According to r²SCAN, Mo2GaC [C2/m] has an enthalpy of formation of -0.1 eV per atom.